We ran PBEsol on r²SCAN geometries on K_Hf in a-Hf41Si11N48 (averaged over sites) (remark: not checked against measurements; a learned potential made the glass; only 2 sites gave a value; sites were chosen for an easy hop of the host's atom) and found that its migration energy for exchange with a neighbouring Hf vacancy is 0.11 eV.